Relaxed structures from a DFT study of O on C's site at the perfect screw dislocation in SiC (F-43m)

They can include metastable forms and reference structures, such as a clean host or a free molecule. Learned potentials proposed many of the starting structures, and made any amorphous part.

The defect in the dipole's cell (C287OSi288, charge +2), relaxed in r2SCAN:
576
Lattice="16.3671 -15.1168 1.5399 15.8743 15.1168 -1.5401 0 0 12.3218" pbc="T T T"
Si 23.159 7.865 -0.759
C 10.641 7.192 -0.557
C 21.369 7.257 -0.608
C 19.587 4.76 -0.464
Si 10.642 5.305 -0.515
Si 12.423 7.83 -0.453
Si 19.552 10.423 -0.462
C 14.234 4.711 -0.385
Si 16.007 5.361 -0.386
C 16 7.247 -0.411
Si 17.778 7.893 -0.447
C 12.419 9.718 -0.414
C 17.77 9.78 -0.396
Si 14.195 10.367 -0.35
Si 14.258 2.825 -0.28
C 14.171 12.254 -0.229
Si 15.937 12.912 -0.208
C 10.922 -0.391 0.048
Si 31.336 0.31 0.032
C 15.872 14.798 -0.012
Si 26.096 0.262 0.089
Si 4.42 0.367 0.074
C 19.797 -2.796 0.308
Si 10.877 -2.28 0.295
C 4.372 2.248 0.303
Si 27.707 2.791 0.329
Si 21.567 -2.151 0.372
C 25.899 2.11 0.413
C 9.129 -2.992 0.523
Si 6.146 2.866 0.508
Si 9.097 -4.819 0.598
C 6.143 4.755 0.588
C 23.414 -5.347 0.689
Si 24.076 5.326 0.667
C 24.069 7.212 0.725
C 7.288 -5.37 0.836
Si 7.938 5.334 0.822
C 7.945 7.226 0.783
Si 22.282 2.809 0.867
C 22.292 4.696 0.85
Si 9.742 7.814 0.948
Si 25.209 -4.785 0.954
Si 20.466 7.899 0.968
C 20.463 9.789 1.028
C 25.205 -2.865 1.066
Si 5.421 -2.139 1.147
C 8.268 -0.463 1.123
C 9.802 2.145 1.075
C 11.55 4.686 1.07
Si 13.328 5.328 1.133
Si 18.682 5.384 1.086
C 13.32 7.216 1.103
C 18.681 7.268 1.072
Si 15.099 7.862 1.133
Si 11.527 10.331 1.124
C 3.648 -2.802 1.206
C 20.512 2.235 1.154
Si 11.572 2.796 1.176
C 16.908 4.739 1.159
C 15.087 9.749 1.18
Si 16.864 10.399 1.174
Si 26.991 -2.272 1.275
C 15.163 2.197 1.294
Si 16.924 2.855 1.259
C 16.833 12.285 1.296
Si 20.586 0.377 1.369
C 18.83 -0.288 1.502
Si 9.945 0.266 1.461
Si 15.224 0.312 1.5
C 26.908 -0.385 1.574
C 5.313 -0.259 1.583
C 13.475 -0.348 1.552
Si 1.75 0.34 1.558
Si 28.696 0.284 1.601
Si 13.519 -2.234 1.745
C 15.405 -12.92 1.755
Si 17.177 -12.265 1.777
C 17.1 -2.826 1.765
Si 18.866 -2.173 1.779
C 28.606 2.165 1.821
Si 3.475 2.874 1.846
C 17.155 -10.378 1.881
Si 13.583 -9.79 1.917
Si 18.932 -9.734 1.944
Si 15.351 -7.254 1.92
C 15.343 -5.366 1.882
Si 17.118 -4.717 1.883
C 11.757 -2.889 1.851
C 11.794 -10.443 1.979
C 13.57 -7.904 1.954
C 18.929 -7.844 1.971
C 20.712 -5.314 2.024
Si 11.766 -4.773 1.956
Si 8.181 -2.252 2.009
Si 9.988 -7.29 2.115
Si 20.711 -7.211 2.071
C 9.987 -5.413 2.118
C 22.516 -2.786 2.07
Si 6.995 0.443 2.11
C 7.051 2.308 2.101
Si 25.012 2.787 2.073
C 24.983 4.672 2.145
Si 22.502 -4.706 2.163
Si 23.161 7.869 2.315
Si 6.379 -4.7 2.439
C 23.203 2.203 2.367
C 8.858 4.697 2.435
Si 21.371 5.36 2.439
C 26.115 -5.423 2.504
C 6.385 -2.799 2.539
Si 8.858 2.803 2.497
C 10.638 7.203 2.532
C 21.373 7.246 2.459
Si 24.304 -2.287 2.627
C 19.589 4.746 2.607
Si 10.644 5.312 2.57
Si 12.421 7.833 2.632
Si 17.777 7.889 2.632
Si 19.549 10.417 2.615
Si 19.589 2.869 2.702
C 14.229 4.705 2.696
Si 16.004 5.357 2.693
C 15.998 7.242 2.669
C 12.412 9.721 2.675
C 17.768 9.775 2.683
Si 14.19 10.368 2.736
C 27.885 -2.898 2.79
Si 2.727 -2.176 2.814
C 12.478 2.162 2.778
C 17.831 2.223 2.81
Si 14.25 2.817 2.8
Si 29.65 -2.238 2.877
Si 23.042 0.507 2.936
C 14.161 12.256 2.861
Si 15.929 12.912 2.88
C 21.429 -0.271 3.042
Si 12.531 0.28 3.04
Si 17.886 0.341 3.005
C 10.73 -0.376 3.132
C 29.605 -0.351 3.081
C 2.624 -0.293 3.067
C 16.139 -0.319 3.057
Si 31.356 0.31 3.106
Si 4.362 0.358 3.148
C 15.862 14.798 3.083
Si 26.099 0.274 3.202
C 18.074 -12.89 3.296
Si 14.512 -12.294 3.331
C 14.424 -2.864 3.3
Si 16.184 -2.205 3.265
C 14.48 -10.409 3.434
Si 16.259 -9.759 3.43
Si 14.441 -4.75 3.413
C 19.775 -2.8 3.395
Si 10.834 -2.252 3.375
C 4.37 2.25 3.384
Si 27.712 2.804 3.422
C 19.828 -10.357 3.492
C 16.248 -7.872 3.462
Si 12.673 -7.284 3.511
Si 18.027 -7.228 3.493
C 12.668 -5.401 3.482
C 18.019 -5.336 3.451
Si 19.796 -4.699 3.518
Si 21.543 -2.171 3.48
C 24.419 -0.479 3.519
C 25.931 2.144 3.515
Si 10.9 -9.809 3.564
Si 21.608 -9.73 3.633
C 10.891 -7.931 3.611
C 21.608 -7.845 3.644
C 9.046 -2.823 3.598
Si 6.135 2.922 3.599
Si 9.066 -4.746 3.675
C 6.138 4.784 3.676
Si 24.071 5.337 3.75
Si 23.4 -7.255 3.808
C 23.408 -5.365 3.765
C 24.067 7.219 3.801
C 7.282 -5.356 3.914
C 22.274 4.737 3.948
Si 7.941 5.343 3.905
C 7.943 7.233 3.866
Si 25.219 -4.832 4.019
Si 22.225 2.88 4.045
Si 9.736 7.827 4.045
Si 20.462 7.895 4.041
C 25.248 -2.997 4.111
C 18.68 7.262 4.147
C 20.457 9.78 4.105
Si 5.422 -2.16 4.225
C 9.784 2.118 4.178
C 11.545 4.677 4.153
C 16.908 4.734 4.236
Si 13.327 5.323 4.215
Si 18.681 5.38 4.162
C 13.32 7.212 4.184
Si 15.1 7.86 4.214
Si 11.514 10.338 4.215
C 3.647 -2.813 4.284
Si 27.002 -2.287 4.343
C 20.472 2.24 4.253
Si 11.563 2.781 4.265
Si 16.922 2.85 4.335
C 15.089 9.748 4.261
Si 16.866 10.399 4.254
C 15.161 2.194 4.369
C 16.836 12.286 4.377
Si 20.474 0.364 4.523
C 13.472 -0.353 4.596
C 27.041 -0.394 4.612
C 5.255 -0.293 4.64
C 18.747 -0.292 4.592
Si 15.219 0.307 4.555
Si 6.976 0.417 4.627
Si 9.899 0.241 4.719
Si 1.748 0.34 4.655
Si 28.742 0.281 4.67
C 15.412 -12.921 4.835
C 17.082 -2.832 4.848
Si 13.514 -2.239 4.811
Si 17.181 -12.266 4.857
C 11.751 -2.895 4.907
Si 18.838 -2.177 4.862
C 28.62 2.165 4.9
Si 3.474 2.875 4.93
C 17.156 -10.38 4.962
Si 13.584 -9.785 5
Si 18.932 -9.737 5.025
C 13.57 -7.901 5.037
Si 15.349 -7.255 5.002
C 15.338 -5.368 4.966
Si 11.764 -4.777 5.024
Si 17.11 -4.721 4.965
C 11.802 -10.432 5.065
C 18.924 -7.85 5.051
Si 20.705 -7.221 5.149
C 20.699 -5.331 5.102
C 22.483 -2.833 5.126
Si 9.986 -7.289 5.177
C 9.984 -5.412 5.167
Si 22.484 -4.726 5.234
C 24.383 -0.496 5.189
C 7.041 2.241 5.16
Si 24.97 2.807 5.159
C 24.972 4.691 5.228
Si 8.174 -2.302 5.266
Si 23.158 7.87 5.398
Si 6.37 -4.714 5.525
Si 24.285 -2.325 5.53
C 23.154 2.23 5.505
C 8.849 4.692 5.514
Si 21.354 5.399 5.533
C 21.365 7.269 5.541
C 26.1 -5.405 5.611
C 6.368 -2.827 5.64
C 8.262 -0.472 5.608
Si 8.838 2.796 5.576
C 10.639 7.197 5.611
C 19.579 4.76 5.692
Si 10.641 5.307 5.651
C 16.003 7.243 5.749
Si 12.423 7.832 5.712
Si 17.781 7.891 5.711
Si 19.554 10.421 5.695
Si 19.569 2.885 5.794
C 14.236 4.708 5.776
Si 16.009 5.358 5.773
C 12.415 9.72 5.753
C 17.772 9.777 5.763
Si 14.192 10.366 5.814
C 27.858 -2.893 5.891
Si 2.731 -2.171 5.894
C 12.498 2.165 5.86
C 17.815 2.226 5.897
Si 14.26 2.822 5.88
C 14.162 12.254 5.938
Si 29.628 -2.238 5.971
Si 15.93 12.91 5.958
C 16.097 -0.321 6.143
C 21.337 -0.3 6.074
Si 26.013 0.244 6.09
Si 12.617 0.28 6.118
Si 17.837 0.341 6.092
Si 23.052 0.421 6.083
C 10.924 -0.392 6.207
C 29.573 -0.352 6.193
C 2.654 -0.287 6.155
Si 31.333 0.308 6.206
Si 4.419 0.368 6.238
C 15.861 14.796 6.161
Si 16.167 -2.206 6.347
C 18.073 -12.89 6.38
Si 14.515 -12.292 6.411
C 14.408 -2.861 6.381
C 14.483 -10.409 6.514
Si 16.26 -9.759 6.511
C 16.247 -7.874 6.543
C 18.014 -5.342 6.532
Si 14.434 -4.748 6.495
C 19.757 -2.813 6.47
Si 10.878 -2.28 6.455
Si 21.516 -2.163 6.523
C 4.372 2.249 6.465
Si 27.689 2.789 6.487
C 19.828 -10.355 6.575
Si 10.893 -9.798 6.644
Si 12.669 -7.278 6.592
Si 18.025 -7.23 6.574
C 12.659 -5.394 6.563
Si 19.788 -4.704 6.596
C 25.895 2.121 6.568
Si 21.607 -9.721 6.724
C 10.883 -7.913 6.692
C 21.608 -7.836 6.729
C 9.129 -2.991 6.683
Si 6.147 2.868 6.67
C 6.144 4.758 6.749
C 23.397 -5.344 6.845
Si 9.098 -4.818 6.758
Si 24.067 5.356 6.834
Si 23.401 -7.242 6.89
C 7.944 7.235 6.943
C 24.068 7.234 6.887
C 7.287 -5.367 6.994
C 22.26 4.791 7.031
Si 7.938 5.34 6.983
Si 25.177 -4.741 7.103
Si 22.235 2.943 7.08
Si 9.735 7.837 7.108
Si 20.466 7.907 7.13
C 25.139 -2.809 7.205
C 9.804 2.145 7.237
C 11.553 4.686 7.231
Si 18.682 5.389 7.249
C 18.683 7.271 7.232
C 20.464 9.794 7.187
Si 5.423 -2.138 7.307
C 8.271 -0.462 7.283
C 20.478 2.258 7.326
Si 11.575 2.796 7.338
C 16.91 4.738 7.321
Si 13.331 5.327 7.294
C 13.324 7.215 7.264
Si 15.102 7.861 7.293
C 15.091 9.748 7.34
Si 11.517 10.351 7.281
Si 16.867 10.397 7.334
C 3.65 -2.804 7.365
Si 26.932 -2.248 7.425
Si 16.921 2.854 7.424
C 15.162 2.196 7.458
C 16.834 12.283 7.456
Si 9.948 0.266 7.622
Si 20.435 0.372 7.558
C 26.793 -0.373 7.701
C 5.316 -0.258 7.744
C 13.471 -0.35 7.716
C 18.722 -0.291 7.669
Si 1.743 0.339 7.726
Si 15.217 0.31 7.664
Si 28.621 0.284 7.751
C 15.407 -12.922 7.919
Si 17.177 -12.266 7.94
C 17.077 -2.833 7.927
Si 13.517 -2.235 7.908
Si 18.832 -2.173 7.936
C 17.155 -10.379 8.043
C 15.337 -5.37 8.045
Si 17.109 -4.721 8.044
C 11.756 -2.887 8.012
C 28.592 2.165 7.976
Si 3.474 2.875 8.008
C 11.793 -10.44 8.138
Si 13.579 -9.791 8.077
Si 18.932 -9.734 8.106
C 13.568 -7.905 8.115
C 18.926 -7.845 8.132
Si 15.348 -7.256 8.081
Si 11.766 -4.77 8.118
Si 20.708 -7.21 8.231
C 20.704 -5.315 8.184
C 22.483 -2.789 8.216
Si 8.183 -2.25 8.17
Si 24.98 2.819 8.223
Si 9.989 -7.281 8.277
C 9.988 -5.406 8.279
Si 22.489 -4.696 8.317
Si 6.997 0.444 8.271
C 7.053 2.309 8.261
C 24.984 4.702 8.302
Si 23.039 0.494 8.461
C 23.163 2.338 8.549
Si 23.162 7.882 8.482
Si 6.381 -4.696 8.6
C 8.859 4.7 8.594
Si 21.363 5.402 8.624
C 21.369 7.277 8.634
C 26.099 -5.383 8.662
C 6.388 -2.797 8.7
Si 8.859 2.804 8.658
Si 10.645 5.316 8.727
C 10.638 7.211 8.685
Si 24.236 -2.205 8.78
C 19.585 4.767 8.777
C 16.001 7.243 8.83
Si 12.423 7.838 8.787
Si 17.779 7.891 8.795
C 12.413 9.728 8.827
C 17.771 9.775 8.844
Si 19.552 10.417 8.778
C 27.856 -2.875 8.946
C 12.48 2.162 8.941
Si 19.585 2.891 8.873
C 14.232 4.705 8.858
Si 16.007 5.357 8.856
Si 14.192 10.371 8.891
Si 2.728 -2.178 8.974
Si 29.627 -2.234 9.036
C 17.829 2.231 8.982
Si 14.252 2.817 8.964
C 14.16 12.26 9.011
Si 15.929 12.913 9.034
C 21.394 -0.227 9.106
C 2.625 -0.294 9.228
C 16.127 -0.318 9.235
C 29.543 -0.348 9.246
Si 12.533 0.281 9.206
Si 17.862 0.348 9.184
C 15.855 14.799 9.235
C 10.732 -0.374 9.295
Si 31.322 0.31 9.27
Si 4.363 0.358 9.308
Si 16.18 -2.204 9.433
Si 25.944 0.275 9.377
C 18.072 -12.891 9.459
Si 14.501 -12.298 9.488
C 14.422 -2.863 9.465
Si 10.836 -2.25 9.537
C 24.182 -0.382 9.548
C 4.37 2.25 9.545
C 14.478 -10.411 9.594
Si 16.257 -9.76 9.591
C 16.248 -7.871 9.623
C 12.67 -5.398 9.644
C 18.02 -5.333 9.613
Si 14.441 -4.748 9.576
C 19.766 -2.791 9.552
Si 21.515 -2.112 9.582
Si 27.698 2.801 9.568
C 19.829 -10.355 9.654
Si 10.9 -9.799 9.721
Si 12.675 -7.28 9.672
Si 18.028 -7.225 9.654
Si 19.798 -4.69 9.676
C 25.915 2.156 9.659
Si 21.61 -9.725 9.794
C 10.894 -7.922 9.772
C 21.612 -7.837 9.804
Si 9.069 -4.741 9.837
C 9.048 -2.819 9.76
Si 6.136 2.923 9.76
C 6.139 4.786 9.836
C 23.411 -5.346 9.922
Si 24.072 5.347 9.912
Si 23.403 -7.243 9.967
C 7.946 7.238 10.024
C 24.071 7.228 9.965
C 7.284 -5.347 10.078
Si 22.275 2.895 10.132
C 22.276 4.76 10.122
Si 7.942 5.345 10.064
Si 25.21 -4.787 10.182
Si 9.739 7.829 10.197
Si 20.463 7.901 10.216
C 25.224 -2.905 10.288
C 9.784 2.119 10.338
C 11.546 4.677 10.31
Si 18.682 5.388 10.331
C 13.321 7.214 10.341
C 18.68 7.268 10.315
C 20.457 9.784 10.274
C 3.65 -2.813 10.444
Si 5.424 -2.16 10.386
C 20.505 2.27 10.41
Si 11.563 2.782 10.425
C 16.91 4.739 10.402
Si 13.327 5.324 10.373
Si 15.1 7.862 10.373
C 15.09 9.75 10.417
Si 11.524 10.34 10.367
Si 16.868 10.4 10.413
Si 26.988 -2.263 10.509
C 15.165 2.197 10.537
Si 16.925 2.856 10.504
C 16.838 12.287 10.532
Si 20.52 0.398 10.624
Si 15.222 0.311 10.73
C 13.476 -0.351 10.766
C 26.914 -0.374 10.819
C 5.257 -0.293 10.8
C 18.79 -0.279 10.761
Si 1.745 0.339 10.811
Si 28.681 0.285 10.837
Si 6.977 0.416 10.787
Si 9.899 0.242 10.881
C 15.401 -12.922 10.995
Si 17.175 -12.267 11.017
C 17.094 -2.824 11.013
Si 13.516 -2.236 10.977
Si 18.855 -2.165 11.027
C 17.155 -10.379 11.122
C 15.343 -5.364 11.127
Si 17.117 -4.714 11.127
C 11.754 -2.893 11.07
C 28.604 2.166 11.057
Si 3.473 2.875 11.09
C 11.8 -10.432 11.221
Si 13.582 -9.785 11.158
Si 18.934 -9.733 11.185
C 13.572 -7.9 11.197
C 18.931 -7.842 11.211
Si 15.352 -7.252 11.163
Si 11.766 -4.774 11.186
Si 9.99 -7.284 11.338
Si 20.714 -7.21 11.31
C 9.987 -5.408 11.329
C 20.718 -5.309 11.262
C 22.547 -2.789 11.307
C 7.041 2.24 11.319
Si 25.009 2.8 11.276
Si 22.511 -4.712 11.4
Si 8.175 -2.301 11.428
Si 23.228 0.271 11.368
C 24.984 4.682 11.385
C 23.237 2.138 11.549
Si 6.37 -4.711 11.691
Si 8.838 2.796 11.736
C 8.849 4.691 11.673
Si 21.37 5.379 11.697
C 26.106 -5.397 11.759
C 6.368 -2.825 11.803
Si 24.334 -2.36 11.794
C 8.262 -0.472 11.77
Si 19.592 2.885 11.947
C 27.873 -2.887 12.039
C 12.497 2.167 12.021
Si 2.733 -2.171 12.053
Si 29.641 -2.236 12.122
C 17.834 2.23 12.061
C 21.566 -0.281 12.178
O 24.471 -0.521 12.277
C 2.655 -0.287 12.31
C 16.129 -0.314 12.313
C 29.572 -0.349 12.336
Si 12.615 0.281 12.282
Si 17.883 0.348 12.262
C 18.07 -12.89 12.538
C 14.417 -2.856 12.544
Si 16.181 -2.2 12.512
Si 14.508 -12.293 12.57
C 14.481 -10.409 12.674
C 19.828 -10.354 12.735
Si 16.26 -9.758 12.671
C 16.251 -7.87 12.703
Si 18.031 -7.224 12.735
C 12.663 -5.392 12.724
C 18.027 -5.332 12.692
Si 14.439 -4.744 12.656
Si 10.898 -9.799 12.801
Si 12.672 -7.277 12.752
Si 19.807 -4.693 12.758
Si 21.608 -9.721 12.884
C 10.886 -7.914 12.852
C 21.611 -7.834 12.889
Si 23.406 -7.247 13.052
